Simulation summary

Task: estimate the r2SCAN result for PtGeSe (Pca21).
Answer: dE_g/dT at 300 K -0.34 meV/K, zero-point renormalization of the band gap -51 meV, vibrational correction to the energy gap at 300 K including zero-point motion -123 meV, ΔE_g (0 K → 300 K) -72 meV and ⟨ε_∞⟩ 19.10

Q: What does r2SCAN give for Pt2ZrIn (Fm-3m) (remark: has imaginary modes)?
A: The largest imaginary phonon frequency is -38 1/cm and the highest lattice vibrational frequency is 194 1/cm.

Task: estimate the r2SCAN result for Ba2MgH6 (P-3m1).
Answer: root-mean-square displacement of Ba along one axis at 298 K 0.095 angstrom, root-mean-square displacement of Mg along one axis at 298 K 0.099 angstrom and root-mean-square displacement of H along one axis at 298 K 0.164 angstrom

Task: estimate the r2SCAN+rVV10 result for TcCl4 (Pbca).
Answer: phonon contribution to the Helmholtz free energy (T = 50 K) 36 meV atom⁻¹, phonon contribution to the Helmholtz free energy (T = 100 K) 32 meV atom⁻¹, phonon contribution to the Helmholtz free energy (T = 200 K) 13 meV atom⁻¹, phonon contribution to the Helmholtz free energy (T = 298 K) -16 meV atom⁻¹, phonon contribution to the Helmholtz free energy (T = 600 K) -146 meV atom⁻¹ and phonon contribution to the Helmholtz free energy (T = 1000 K) -378 meV atom⁻¹

Task: estimate the HSE06 + SOC result for electron transport in Y3PO3 (C2/m).
Answer: thermopower at 900 K for a doping level of 1e+18 cm⁻³ -806 μV K⁻¹, thermopower at 900 K for a doping level of 1e+19 cm⁻³ -608 μV K⁻¹, thermopower at 900 K for a doping level of 1e+20 cm⁻³ -410 μV K⁻¹ and thermopower at 900 K for a doping level of 1e+21 cm⁻³ -213 μV K⁻¹

Q: What does r2SCAN give for SbP3O9 (Cc)?
A: The strongest IR peak position is 1031 1/cm, the maximum IR mode intensity is 1254 km/mol, the ΣI_IR is 12836 km/mol and the ω_LO,max is 1328 1/cm.

Q: What does r2SCAN+U give for ZnNiGaO4 (C2/c) (remark: without LO-TO splitting)?
A: The highest-frequency Γ mode without LO–TO splitting is 691 1/cm.

Q: What does HSE06 + SOC give for holes in ordered Ga0.75Al0.25N (Pm)?
A: The thermopower at 900 K for a doping level of 1e+18 cm⁻³ is 771 μV K⁻¹, the thermopower at 900 K for a doping level of 1e+19 cm⁻³ is 573 μV K⁻¹, the thermopower at 900 K for a doping level of 1e+20 cm⁻³ is 376 μV K⁻¹ and the thermopower at 900 K for a doping level of 1e+21 cm⁻³ is 191 μV K⁻¹.

Task: estimate the r2SCAN + SOC result for Ca3SiO (Imma) (remark: The undoped crystal's own electrons and holes change the coefficient by 10 μV/K or more up to 10¹⁸ per cm³ at 600 K and up to 10¹⁹ at 900 K, and the second set's often at heavier doping and lower temperature too. Those values hang on the gap, and on giving electrons and holes the same relaxation time. r2SCAN usually makes a gap too narrow. HSE06 gives these bands a gap of 0.58 eV).
Answer: relaxation-time-normalized electrical conductivity of the undoped crystal parallel to the c axis at 300 K 0.0046 ×10¹⁸ per Ω m s, relaxation-time-normalized electrical conductivity of the undoped crystal parallel to the c axis at 600 K 0.27 ×10¹⁸ per Ω m s and relaxation-time-normalized electrical conductivity of the undoped crystal parallel to the c axis at 900 K 1.3 ×10¹⁸ per Ω m s

Q: What does PBEsol + SOC give for Au2InGa2 (P6_3/mmc)?
A: The a-axis plasma energy is 6.8 eV and the ħω_p,c is 4.5 eV.

Task: estimate the r2SCAN+U and HSE06 result for scheelite-type UGeO4.
Answer: ω_LO,max 806 1/cm

Task: estimate the r2SCAN result for Pm2O3 (P-3m1) (at 300 K).
Answer: percentage ratio of third-order to harmonic forces under classical thermal sampling 15, four-phonon percentage of the total scattering rate of heat-carrying phonons 13 and coherence contribution to lattice thermal conductivity in percent 5

Q: What does r2SCAN + SOC give for electron transport in MgP2 (P4_32_12)?
A: The highest power factor normalised by the relaxation time at 300 K is 5.6 ×10¹⁰ W/(m K² s), the highest power factor normalised by the relaxation time at 600 K is 14 ×10¹⁰ W/(m K² s) and the highest power factor normalised by the relaxation time at 900 K is 24 ×10¹⁰ W/(m K² s).

Q: What does r2SCAN+rVV10 give for Ca3Te2Se (Immm)?
A: The rms displacement of Ca along the a axis at 298 K is 0.104 angstrom, the r.m.s. amplitude of vibration of calcium parallel to the b axis at 298 K is 0.109 angstrom, the rms displacement of Ca along c at 298 K is 0.104 angstrom, the rms displacement of Te along the a axis at 298 K is 0.097 angstrom, the r.m.s. amplitude of vibration of tellurium parallel to the b axis at 298 K is 0.094 angstrom and the rms displacement of Te along c at 298 K is 0.095 angstrom.

Task: estimate the r2SCAN+rVV10 result for K2PtSe2 (Immm).
Answer: mean atomic volume 26.4 A^3/atom

Task: estimate the r2SCAN result for α-MgH2 (at 300 K).
Answer: percentage ratio of third-order to harmonic forces under classical thermal sampling 20, four-phonon percentage of the total scattering rate of heat-carrying phonons 5 and coherence contribution to lattice thermal conductivity in percent 0.00